RuPtNi4Si6 (space group Pmm2); r2SCAN; elastic Debye temperature: 482.4 K
Ti₃MoAl₂ (space group Cmmm), lattice parameters set to Ti₃MoGa₂ values; r2SCAN; elastic Debye temperature: 474.6 K
Mg₂GaN (space group R-3m); BEEF-vdW; elastic Debye temperature: 401.7 K
Ti₂GaN (space group R-3m); PBEsol; elastic Debye temperature: 594.5 K
Mg₂Cd₃S₃Te₂ (space group R3m); r2SCAN; elastic Debye temperature: 212.3 K
BaCa₃O₄ (space group Cmmm); HSE06; elastic Debye temperature: 496.6 K
Pb₅Se₄Te (space group I4/m); r2SCAN; elastic Debye temperature: 195.1 K
Sc₂Ni₂Ge₃ (space group Cmcm); PBEsol; elastic Debye temperature: 452.6 K
CdTeSe₂ (space group C2/m); rev-vdW-DF2; elastic Debye temperature: 194.3 K
La₄AlSbSe₂ (space group P2/m); PBEsol; elastic Debye temperature: 230.7 K
Cu₂Ag₆In (space group Immm); PBEsol; elastic Debye temperature: 227.7 K
GaB3P2Sb2 (space group Amm2); PET-OMAD-S (machine-learned potential); elastic Debye temperature: 443.9 K